First-principles data

Crystal & Case & Functional & Remark & Result \\
\hline
amorphous In-Ga-Zn oxide (In:Ga:Zn = 1:2:1) & O atom (bonded to 2 In and 1 Ga; 3.82 Å from the defect) at an O vacancy holding one H (charge -1; as H on metal; the missing O was bonded to 1 In and 2 Ga; nearest metals Ga at 1.9 Å, In at 2.5 Å, Ga at 2.7 Å, In at 3.0 Å and In at 3.6 Å) & HSE06 on r²SCAN geometries & such values missed their lab check; a learned potential made the glass; metals trap two of the electrons, and in HSE06 such forms are almost never as stable as charge +1; includes a lasting rearrangement of the glass & ¹⁷O quadrupolar coupling constant C_Q 5.62 MHz \\
amorphous indium gallium zinc oxide with an atomic ratio of In:Ga:Zn = 5:1:6 & O atom (bonded to 1 In and 3 Zn; 3.03 Å from the defect) at an O vacancy holding one H (charge -1; as H on metal; the missing O was bonded to 2 In and 2 Zn; nearest metals Zn at 2.0 Å, Zn at 2.1 Å, In at 2.1 Å, In at 2.3 Å and In at 3.7 Å) & r2SCAN & such values missed their lab check; a learned potential made the glass; metals trap two of the electrons, and in HSE06 such forms are almost never as stable as charge +1; includes a lasting rearrangement of the glass & ¹⁷O quadrupolar coupling constant C_Q 1.64 MHz; quadrupole asymmetry parameter η 0.84 \\